formula & symmetry & functional & net spin moment [μ_B/atom] \\
\hline
Sr2YNbO6 & P21/c & r2SCAN+rVV10 & 0.00 \\
monoclinic Li2MnVP2O8 & No. 11 & r²SCAN & 0.00 \\
trigonal Mn2TlCl6 & No. 162 & r2SCAN+U+rVV10 & 1.01 \\
IrGa2 & Fddd & r2SCAN+rVV10 & 0.00 \\
K2TiSi3O9 & R3 & r²SCAN & 0.00 \\
orthorhombic BiIn5Ca2 & No. 55 & r²SCAN & 0.00 \\
Pd4Cu3Al2 & I4/mmm & r²SCAN & 0.00 \\
Hf(SO4)2 & Pnma & r²SCAN & 0.00 \\